{"formula": "zinc blende GaAs", "sg": "F-43m", "case": "Ir_i, charge -1, atom: As with 4 Ga at 2.41 to 2.79 Å and 1 Ir at 2.48 Å, 2.5 Å from the defect", "xc": "r2SCAN meta-GGA", "ground-state partial charge on arsenic from Bader analysis [e]": -0.59, "Bader charge difference Δq of As (defective minus pristine crystal) [e]": 0.08}
{"formula": "wurtzite GaN", "case": "As_N–Be_i center, charge +2, atom: As with 4 Ga at 2.26 to 2.28 Å and 1 Be at 2.90 Å, part of the defect", "xc": "r2SCAN meta-GGA", "ground-state partial charge on arsenic from Bader analysis [e]": -0.96}
{"formula": "CuAu-type InGaAs2", "case": "Te_As–Vac_As center, q = +2, mostly random alloy modeled by alternating In/Ga (001) layers", "xc": "r2SCAN meta-GGA", "atoms-in-molecules (AIM) charge of one arsenic atom 6.1 Å from the defect's center [e]": -0.68}
{"formula": "rutile GeO2", "sg": "P42/mnm", "case": "As on Ge's site next to Si on Ge's site, charge +1, atom: As with 6 O at 1.83 to 1.86 Å, part of the defect", "xc": "r2SCAN meta-GGA", "ground-state partial charge on arsenic from Bader analysis [e]": 2.79}
{"formula": "MoSi2", "sg": "I4/mmm", "case": "brittle cleavage along a (001) sheet of As solutes occupying Si lattice sites, C11b-type structure, As coverage 2.44 nm⁻² (1 per 4 in-plane primitive cells), neutral supercell, cut across a 1.33 Å interplanar gap, both faces Si-terminated, As on the post-cleavage relaxed surface", "xc": "r2SCAN meta-GGA", "Bader charge on As [e]": -0.36, "shortest As-Mo interatomic distance [Å]": 2.671, "height of arsenic relative to the outermost substrate atom [Å]": 0.24}